## SnMg₂GeO₆ (R3), sheared by +6.75% between the [1-100] and [0001] axes
PET-OMat-S (machine-learned potential) results
E(ε) − E(0): 10.08 meV/atom
shear stress: 4.268 GPa

## HfNb2C3 (C2/m), C2/m order with 39% unlike pairs
PBE results
V/N: 12 Å3/atom

## Ti₆CrC₄Ge (P-6m2)
PBE results
mass density: 5.164 g/cm3
average nearest-neighbor distance: 2.221 Å
cell length a: 3.068 Å
c: 18.15 Å
average Ge-site bond length (6 nearest neighbors): 2.759 Å

## Bi₂O₂S (I4/mmm)
PET-OMAD-S (machine-learned potential) results
V/N: 17 Å3/atom

## Ge6SSe2Te3 (C2/m)
rSCAN results
calculated electronic band gap: 0.1 eV

## InGaSb2 (P3m1), -1% uniaxial strain along [11-20]
PBEsol results
remark: without LO-TO splitting
highest optical phonon frequency at Γ: 206 cm⁻¹

## SiSn (P6₃mc)
PBEsol results
V/N: 27 Å3/atom

## Ga₄NiFeLa₂ (Amm2)
vdW-DF-C09 results
magnetization M: 0.2 μ_B/atom

## Bi2Cr4O11 (C2/m)
PBE+U results
cell length a: 14.43 Å
lattice constant b: 3.771 Å
c: 10.04 Å
interaxial angle β in the conventional cell: 132.3 degrees

## InLaSb (I4₁md)
PBE results
formation energy per atom: -0.6 eV per atom

## MgS₃ (P-42₁m)
PBEsol results
harmonic average of the effective mass of holes over crystal directions: 0.668 m_0
C11: 99.10 GPa
C12: 59.27 GPa
C13: 0.37 GPa
C33: 10.19 GPa

## In₄Te₂SeS (P3m1)
SevenNet-l3i5+D3(BJ) (machine-learned potential) results
C44: 7.26 GPa
Poisson's ratio from the Hill-averaged bulk and shear moduli: 0.340